First-principles data

Compound, System, Functional, Remark, Quadrupole coupling eQVzz/h of ⁶⁹Ga [MHz], Field-gradient asymmetry η
hexagonal GaN, "Mn atom occupying a Ga lattice site adjacent to the Be interstitial, charge +2, spin 2, about Cs symmetry, nucleus: Ga with 4 N at 1.92 to 1.95 Å, 3.24 Å from the atom with the most spin, mean of 2 alike", HSE06, "the sign means little, as η is near 1", 6.52, 0.98